Simulation summary

According to transition-state theory on r2SCAN+rVV10, MoCl5 adsorbed on a full inhibitor layer of acetylacetone (enol) (bound by Hacac + OH* → C5H7O2* + H2O; 3.6 per nm²) on a-Al2O3 (7.2 OH/nm²) (A = 1.11 nm² per cell) (remark: not checked against measurements; one patch of a glass that a learned potential made; the adsorbed precursor is ionized, so this holds only at about one per cell; the slab has a lower form; with estimated vibrations) has an Arrhenius desorption activation energy of the intact molecule at 400 °C of 0.77 eV, a log10 of the prefactor of molecular desorption in s⁻¹ at 400 °C of 16.5, a log10 of the first-order rate constant for molecular desorption in s⁻¹ at 250 °C of 9.1, a log10 of the first-order rate constant for molecular desorption in s⁻¹ at 400 °C of 10.8 and a log10 of the first-order rate constant for molecular desorption in s⁻¹ at 550 °C of 11.8.